When an extra Rb atom in hydrogenated amorphous silicon nitride (SiN:H) with 20% H (charge +1, mean over cells' lowest sites) is calculated with r²SCAN (remark: this method missed its lab check; the glass is a bond-switching model; the guest binds to a flaw of the glass in some cells), the distance from Rb to its nearest atom is 2.58 Å. When an extra Rb atom in organosilicate glass (SiCOH) with CH₂ as a quarter of its bridges (charge state q = +1, lowest-energy site per supercell, averaged over supercells) is calculated with r²SCAN (remark: this method missed its lab check; the glass is a bond-switching model), the distance from Rb to its nearest atom is 2.85 Å.